{"formula": "cadmium zirconium oxide Cd2Zr3O8", "sg": "C2/m", "case": "-0.8% uniaxial deformation along [001]", "xc": "DFT (r2SCAN)", "lowest optical phonon at the zone centre (negative if imaginary) [cm⁻¹]": 90.08, "mean electronic relative permittivity": 4.152, "long-wavelength refractive index (mean over directions)": 2.038}
{"formula": "intermetallic SrMgPd2", "sg": "R-3m", "xc": "DFT (r2SCAN)", "lowest optical phonon at the zone centre (negative if imaginary) [cm⁻¹]": 80.78, "resistivity from phonons at 300 K (in the basal plane) [μΩ cm]": 7.941, "resistivity from phonons at 300 K (along c) [μΩ cm]": 24.74, "electron-phonon coupling constant λ": 0.256, "electrons' mean free path at 300 K [nm]": 14.31}